[r²SCAN on HSE06 geometries] monoclinic hafnium oxide (space group P21/c, No. 14), Y_{Hf}-Va_{O} associate, S = 1/2 center of charge 0 and roughly C1 symmetry, on the O site coordinated by 3 Hf at 2.08 Å on average: total hafnium spin population = 0.52 electrons, total oxygen spin population = 0.32 electrons, total yttrium spin population = 0.16 electrons
[PBEsol on HSE06 geometries] HfZrO4 (HZO) (space group Pc, No. 7), Mg_{Hf}, polar o-phase, (001) planes stacked Hf/Zr/Hf/Zr, q = -1, spin state S = 1/2, local symmetry ~C1: total hafnium spin population = -0.01 electrons, total magnesium spin population = 0.00 electrons, total oxygen spin population = 1.03 electrons, total zirconium spin population = -0.02 electrons